1. Cu$_{2}$TlInSe$_{4}$ in I-4: optB88-vdW (remark: doubtful: it includes the strain energy of another functional's geometry) energy of mixing from CuInSe2 and CuTlSe2 in the I-42d structure 0.440 meV/atom